When the reaction NH3* → NH2* + H* on Ru(0001) precovered with 1.3 (EtCp) per nm² (1.59 nm² cell) is calculated with rev-vdW-DF2 (remark: this method missed its lab check on clean surfaces' barriers; the clean surface's cell may differ in width), the ΔEa,app (covered − clean), with gas-phase reference states is 0.23 eV.
When the reaction Ir(MeCp)(chd)* + O* → Ir(cyclo[C(CH2)CHCHCHCH])(chd)* + OH* on Ir(111) precovered with 7.4 O per nm² (1.61 nm² cell, chd: 1,3-cyclohexadiene) is calculated with optB88-vdW//rev-vdW-DF2 (remark: the same calculation in rev-vdW-DF2 missed its lab check on clean surfaces' barriers; the clean surface's cell may differ in width), the ΔEa,app (covered − clean), with gas-phase reference states is 0.73 eV.